When GdSCl [Pmmn] is calculated with r2SCAN+rVV10, the max. atomic moment is 6.95 μB, the J_s is 0.00 T and the energy by which FM order is favored over the best competing order is -4 meV per magnetic atom.
When Be4Cu2Ni3Zn2 [I4/mmm, #139] is calculated with DFT (r2SCAN) (remark: the magnetic order is undecided), the max. atomic moment is 0.07 μB, the J_s is 0.02 T, the magnitude of the spin polarisation of the Fermi-level density of states is 1 % and the energy by which FM order is favored over the best competing order is 0.0 meV per magnetic atom.
When MgRu2Sn [Fm-3m] is calculated with DFT (r2SCAN) (remark: the magnetic order is undecided), the max. atomic moment is 0.27 μB, the J_s is 0.10 T, the magnitude of the spin polarisation of the Fermi-level density of states is 36 % and the energy by which FM order is favored over the best competing order is 3 meV per magnetic atom.
When AsEuFZn [R-3m, #166] is calculated with DFT (r2SCAN), the max. atomic moment is 6.72 μB, the J_s is 1.04 T and the energy by which FM order is favored over the best competing order is 2 meV per magnetic atom.